Computed values

We ran PBEsol on a neutral aluminum vacancy (next to 2 As and 2 P) in Ga$_2$AlP$_2$As (Pmm2) (calculated in a cell of 24 atoms) and found that its average outward relaxation of the first-neighbor shell around the defect is -0.153 angstrom and its maximum atomic displacement in the host lattice is 0.253 angstrom. When a neutral silver vacancy (site 2 of 2) in Ba$_2$Ag$_2$Se$_3$ (P$\bar{1}$) (calculated in a cell of 28 atoms) is calculated with r²SCAN, the average outward relaxation of the first-neighbor shell around the defect is 0.023 angstrom and the maximum atomic displacement in the host lattice is 0.142 angstrom.